DFT results

NiInGaO4 (Imma) | r2SCAN+U | average Bader volume of Ni 8.8 Å^3 | average Bader volume of In 10.8 Å^3 | average Bader volume of Ga 9.1 Å^3 | average Bader volume of O 12.5 Å^3
Ca2ZrTaN4 (P2/m) | r²SCAN | interband ε2 at 3 eV 6.0 | interband ε2 at 5 eV 3.0
In2Ba5Sb6 (Pbam) | r2SCAN+rVV10 | shear elastic modulus 21.8 GPa | E 53.9 GPa | Poisson ratio 0.24 | crystal density 5.53 g/cm3 | bulk modulus under hydrostatic loading 34.0 GPa | universal anisotropy factor AU 0.06 [lab value: density = 5.59 g/cm³ (orthorhombic, calculated from lattice parameters)]
La4NTeSe2 (Cmcm) | r2SCAN+rVV10 | g(EF) 0.68 per eV per atom
ZnFe3Ge (R-3m) | r²SCAN | enthalpy of formation 0.08 eV atom⁻¹
La6Ge2Se3S (C2/m) | r2SCAN+rVV10 | g(EF) 0.32 per eV per atom
CaY2HfO6 (R3) | r²SCAN | main component Vzz of the EFG tensor at Ca 2.18 ×10²¹ V/m² | EFG asymmetry (Ca) 0.00 | magnitude of e²qQ/h at the Ca site 2.15 MHz | highest nuclear quadrupole resonance frequency of calcium 0.460 MHz | main component Vzz of the EFG tensor at Hf 7.81 ×10²¹ V/m² | EFG asymmetry (Hf) 0.00
AlZn6Ca2 (P-3m1) | r²SCAN | unscreened free-electron (Drude) plasma energy 5.39 eV | minimum principal-axis bare plasma energy ħω_p,min 5.28 eV | energy of the lowest-lying plasmon 12.32 eV | −ε′/ε″ (633 nm) 1.3 | solar absorptance αs (opaque) 24 % | light transmittance τv of a 10 nm layer 27 %
RbSbTe2 (R-3m) | r2SCAN+rVV10 | energy above the hull (EAH) 0.0 meV atom⁻¹ | E_coh per atom 2.76 eV atom⁻¹ | crystal density 5.21 g/cm3 | formation enthalpy with spin-orbit coupling -0.597 eV atom⁻¹
Ca3SiO (Pm-3m) | r²SCAN | C11 143 GPa | C12 27.6 GPa | C44 55.2 GPa
Ca3N (P63/mcm) | r2SCAN+rVV10 | CIELAB lightness L* 61 | CIELAB a* (+ red, − green) 35 | b* 24 | C* (CIELAB color) 42
Ir2Co (Immm) | r²SCAN | g(EF) 1.11 per eV per atom
MnSiB2O6 (R-3) | r2SCAN+U | n(Mn 3d) per atom summed over filled states 5.2 | manganese 3d band centre (filled states only, valence band top at zero) -1.95 eV | n(Si 3p) per atom summed over filled states 1.0 | silicon 3p band centre (filled states only, valence band top at zero) -6.97 eV | n(B 2p) per atom summed over filled states 1.0 | boron 2p band centre (filled states only, valence band top at zero) -5.94 eV
FeCaAs2O7 (P21/c) | r2SCAN+U shifted to the HSE06 gap | long-wavelength refractive index 1.77 | high-frequency relative permittivity 3.15 | refractive index at 589 nm 1.80 | optical birefringence (λ → ∞) 0.042 | Δn at 589 nm 0.044 | absorption threshold for vertical transitions at α = 1 μm⁻¹ 4.64 eV
CaRbIBr2 (P4mm) | r2SCAN+rVV10 | mean atomic volume 39.4 Å^3/atom
Sr17Ta10S42 (P1) | r2SCAN+rVV10 | Ta–S nearest-neighbor distance 2.24 Å | Sr–S nearest-neighbor distance 2.93 Å
MnCaSi (P4/nmm) | HSE | calculated band gap 0.44 eV
ScTi2Pd8 (C2/m) | r²SCAN | real dielectric function ε1(633 nm) 5.4 | imaginary dielectric function ε2(633 nm) 26
NbZrSi (I4/mmm) | r²SCAN | mean atomic volume 18.1 Å^3/atom
cesium lithium tungstate (CsLiWO4) (Cc) | r²SCAN | W–O nearest-neighbor distance 1.78 Å | Li–O nearest-neighbor distance 1.90 Å | Cs–O nearest-neighbor distance 3.15 Å
GaLaSr2Se5 (Cmc21) | r2SCAN+rVV10 | C11 96.5 GPa | C12 26.6 GPa | C13 29.8 GPa | C22 51.1 GPa | C23 35.7 GPa | C33 56.0 GPa
MgScY3 (C2/m) | r²SCAN | largest sphere-integrated spin magnetisation 0.38 μ_B
SnPtRhSc (F-43m) | r²SCAN | partial DOS of Sc 3d states at EF per eV and Sc atom 0.40 | partial DOS of Rh 4d states at EF per eV and Rh atom 0.79 | partial DOS of Pt 5d states at EF per eV and Pt atom 0.36 | partial DOS of Sn 5s states at EF per eV and Sn atom 0.074 | partial DOS of Sn 5p states at EF per eV and Sn atom 0.39
VBe2CsF8 (R-3) | r2SCAN+U | net magnetization 0.13 T
Sc2NSe (R-3m) | r²SCAN | n(Sc 3d) per atom summed over filled states 1.6 | centre of gravity of the occupied Sc 3d states with respect to the Fermi energy -3.31 eV | n(N 2p) per atom summed over filled states 4.3 | centre of gravity of the occupied N 2p states with respect to the Fermi energy -4.24 eV | n(Se 4p) per atom summed over filled states 4.7 | centre of gravity of the occupied Se 4p states with respect to the Fermi energy -4.49 eV
GaEu3P3 (Cmce) | r2SCAN+rVV10 | net magnetization 1.44 T | electron spin polarisation at εF 88 %
MnY2Si (Amm2) | r²SCAN | interband ε2 at 0.5 eV 13 | interband ε2 at 0.75 eV 18 | interband ε2 at 1 eV 25 | interband ε2 at 1.25 eV 23 | interband ε2 at 1.5 eV 19 | interband ε2 at 2 eV 18
GaAu2SrGe (P4/nmm) | r²SCAN | n(Ge 4s) per atom summed over filled states 1.7 | centre of gravity of the occupied Ge 4s states with respect to the Fermi energy -8.61 eV | n(Ge 4p) per atom summed over filled states 3.3 | centre of gravity of the occupied Ge 4p states with respect to the Fermi energy -3.14 eV
C15H12AgN3O3S (P-1) | r2SCAN+rVV10 | me* (13° from [111]) 5.5 m0 | me* (4° from [10−1]) 6.8 m0 | electron effective mass at 12° from the b axis 18 m0
UFr5Se5 (C2/m) | r2SCAN+rVV10 | absolute local spin moment on U including SOC 1.26 μ_B
Cu2FeTi3P6O24 (P1) | r2SCAN+U | mean atomic volume 12.3 Å^3/atom
Sr2MnRh3Sb4 (P-4m2) | r²SCAN | resistivity–mean free path product along the worst axis 86.8 ×10⁻¹⁶ Ω m²